Simulation summary

* Zr2Ni3As3 [No. 62]: r2SCAN average Bader volume of Zr 14.0 Å3, average Bader volume of Ni 12.1 Å3, average Bader volume of As 19.5 Å3
* CoTe6O13 [No. 2]: r2SCAN+U average Bader volume of Co 9.6 Å3, average Bader volume of Te 16.6 Å3, average Bader volume of O 13.8 Å3
* La2Co2Cu [No. 71]: r2SCAN average Bader volume of La 22.8 Å3, average Bader volume of Co 18.0 Å3, average Bader volume of Cu 18.1 Å3
* TiZnSb [No. 129]: r2SCAN average Bader volume of Ti 12.2 Å3, average Bader volume of Zn 16.2 Å3, average Bader volume of Sb 28.8 Å3
* LaCoS3 [No. 62]: r2SCAN average Bader volume of La 19.3 Å3, average Bader volume of Co 9.7 Å3, average Bader volume of S 21.3 Å3
* Rb2VTe3 [P-1]: r2SCAN+rVV10 average Bader volume of Rb 30.4 Å3, average Bader volume of V 13.3 Å3, average Bader volume of Te 54.7 Å3
* Na2LaBiO4 [No. 10]: r2SCAN average Bader volume of Na 8.9 Å3, average Bader volume of La 18.6 Å3, average Bader volume of Bi 18.8 Å3, average Bader volume of O 17.3 Å3
* Ba2BiMnS5 [No. 36]: r2SCAN+rVV10 average Bader volume of Ba 25.8 Å3, average Bader volume of Bi 22.7 Å3, average Bader volume of Mn 12.5 Å3, average Bader volume of S 30.3 Å3